First-principles data

compound  space group  method  remark  energy relative to the Aem2 phase [meV/atom]
Cd2GeSe4  I-42m  LAK  doubtful: it includes the strain energy of another functional's geometry  -75.66